When ZrO2 (phase not stated) is measured, the electron affinity is 2.4 eV. When monoclinic ZrO<sub>2</sub>(001) (P2<sub>1</sub>/c, No. 14) (7.8 Å slab) is calculated with DFT-LDA, the electron affinity is 3.9 eV. When Zn<sub>2</sub>SeTe(11-20) (P3m1, No. 156) (6.1 Å slab) is calculated with WC, the electron affinity is 3.5 eV. We ran HSE06@PBE on the (11-20) surface of Ga2AlP2As (P3m1) (5.9 Å film) and found that its electron affinity is 4.8 eV. When a two-dimensional (2D) nanosheet of GeSb<sub>2</sub>S<sub>2</sub>Te<sub>2</sub> (R3m, No. 160) (2L) is calculated with rev-vdW-DF2 (remark: doubtful), the electron affinity is 4.3 eV. When Al<sub>5</sub>PAs<sub>4</sub>(100) (I-4m2, No. 119) (8.0 Å slab) is calculated with HSE06 hybrid DFT, the electron affinity is 4.1 eV. When the (11-20) surface of Si2GeSn (R3m) (8.2 Å film, hydrogen-capped) is calculated with HSE06 hybrid DFT, the electron affinity is 3.2 eV. When neutral Sb on the Bi site (site 1 of 3) in a sheet of Bi<sub>3</sub>SbTe<sub>6</sub> (20 atoms/cell) is calculated with DFT (PBE), the electron affinity is 4.5 eV. When Cd<sub>2</sub>SeTe(11-20) (P3m1, No. 156) (6.7 Å slab) is calculated with SCAN, the electron affinity is 3.8 eV. We ran PBE+D3(BJ) on a two-dimensional (2D) nanosheet of 2H-WSSe (3L) (remark: doubtful) and found that its electron affinity is 5.3 eV. When a sheet of PbF4 (I4/mmm) (1 layer) is calculated with DFT-LDA, the electron affinity is 8.0 eV. We ran DFT (PBE) on LiBaBi(11-20) (P-6m2, No. 187) (12.1 Å slab) and found that its electron affinity is 2.8 eV. When a sheet of skippenite (Bi2Se2Te) (R-3m) (1 layer) is calculated with rev-vdW-DF2, the electron affinity is 5.2 eV. Measurements on MoS2 (P63/mmc) find an electron affinity of 4 eV. When a two-dimensional (2D) nanosheet of 3R-MoS<sub>2</sub> (5L) is calculated with DFT-LDA (remark: doubtful), the electron affinity is 4.8 eV. When a two-dimensional (2D) nanosheet of Pb<sub>3</sub>SnO<sub>4</sub> (Pm, No. 6) (layer count 1) is calculated with DFT-LDA (remark: doubtful), the electron affinity is 3.0 eV. We ran DFT (PBEsol) on the (11-20) surface of CdZnSSe (P3m1) (6.1 Å film) and found that its electron affinity is 4.0 eV. When Ga<sub>5</sub>P<sub>3</sub>As<sub>2</sub>(11-20) (R3m, No. 160) (3.9 Å slab) is calculated with DFT-LDA, the electron affinity is 3.9 eV.